Simulation summary

N12-SX run on InTe (Fm-3m, No. 225) finished: density of states within about 0.2 eV of the Fermi level = 0.415 states/eV per atom, mean Fermi velocity = 11.10 10⁵ m/s
DFT-HSE06 run on In₂Ir₂Ca (I4/mmm, No. 139), +3% uniaxial deformation along [001] finished: density of states within about 0.2 eV of the Fermi level = 0.334 states/eV per atom
DFT-r2SCAN run on Cd₆W (Fm-3m, No. 225) finished: density of states within about 0.2 eV of the Fermi level = 0.532 states/eV per atom, shear modulus (Hill average) = 37.38 GPa, Young's modulus (Hill average) = 98.17 GPa, elastic constant C11 = 116.7 GPa, elastic constant C12 = 73.04 GPa, elastic constant C44 = 53.58 GPa
DFT-PBEsol run on PdSc₂Sb₃ (P-4m2, No. 115), +1.5% biaxial strain in (001), no Poisson relaxation finished: density of states within about 0.2 eV of the Fermi level = 0.683 states/eV per atom, energy relative to the unstrained cell = 6.247 meV/atom, mean in-plane stress, positive in tension = 2.901 GPa
HSE12 run on PdIr₃Ce₂Si₄ (P-4m2, No. 115), P = 7.5 GPa finished: density of states within about 0.2 eV of the Fermi level = 0.368 states/eV per atom, spin polarisation near the Fermi level = -0.22 %, largest spin moment on one atom = 0.947 μB
LAK run on SnNi₂Sb (P-6m2, No. 187), biaxial ε∥ = +2.25%, (11-20) plane finished: density of states within about 0.2 eV of the Fermi level = 0.528 states/eV per atom, mean Fermi velocity = 6.133 10⁵ m/s, energy relative to the unstrained cell = 9.291 meV/atom, mean in-plane stress, positive in tension = 3.300 GPa
vdW-DF-cx run on Ag₃Pt₆Ir (P3m1, No. 156) (remark: doubtful) finished: density of states within about 0.2 eV of the Fermi level = 1.048 states/eV per atom
revTPSS run on ZrIr2Au (P4/mmm), -1% uniaxial strain along [001] finished: density of states within about 0.2 eV of the Fermi level = 0.739 states/eV per atom, mean Fermi velocity = 3.443 10⁵ m/s
DFT (LDA) run on TiMn2Fe5 (I4/mmm), at 10 GPa finished: density of states within about 0.2 eV of the Fermi level = 1.278 states/eV per atom, spin polarisation near the Fermi level = -19.93 %, largest spin moment on one atom = 0.630 μB
OFR2 run on Nb₂GeSe₂ (R-3m, No. 166), ε = -3.6% along [1-100], all other strain components zero (remark: doubtful: the average over energy may be far from the value at the Fermi level itself, and can even change the other way) finished: density of states within about 0.2 eV of the Fermi level = 0.595 states/eV per atom
OFR2 run on W₃Ti₂Ta₃ (Immm, No. 71), +1.6% uniaxial deformation along [001] finished: density of states within about 0.2 eV of the Fermi level = 1.031 states/eV per atom
optB88-vdW run on Bi₂ScSe₄ (R-3m, No. 166) finished: density of states within about 0.2 eV of the Fermi level = 0.458 states/eV per atom, elastic constant C11 = 73.58 GPa, elastic constant C12 = 27.18 GPa, elastic constant C13 = 26.63 GPa, elastic constant C33 = 70.74 GPa, elastic constant C44 = 0.83 GPa
DFT-PBEsol run on Al2NO (R-3m) finished: density of states within about 0.2 eV of the Fermi level = 0.277 states/eV per atom, mean Fermi velocity = 6.069 10⁵ m/s
r2SCAN+rVV10 run on Ni₃Pd₃Fe₂ (Pmmm, No. 47), -3% biaxial strain in (001), no Poisson relaxation finished: density of states within about 0.2 eV of the Fermi level = 0.584 states/eV per atom, spin polarisation near the Fermi level = -56.07 %, largest spin moment on one atom = 3.341 μB, orbital moment of the most magnetic element = 0.046 μB, energy relative to the unstrained cell = 35.03 meV/atom, mean in-plane stress, positive in tension = -16.08 GPa
LDA (VWN) run on Zr₂Ca₂N₅ (P4/mmm, No. 123) finished: density of states within about 0.2 eV of the Fermi level = 0.523 states/eV per atom
DFT (LDA) run on Mn₂TiS₆ (P-3m1, No. 164) finished: density of states within about 0.2 eV of the Fermi level = 0.441 states/eV per atom, spin polarisation near the Fermi level = -25.88 %, largest spin moment on one atom = 2.658 μB, magnetocrystalline anisotropy (positive for an easy axis) = -0.023 meV/atom, magnetocrystalline anisotropy per volume (positive for an easy axis) = -0.212 MJ/m³, orbital moment of the most magnetic element = 0.004 μB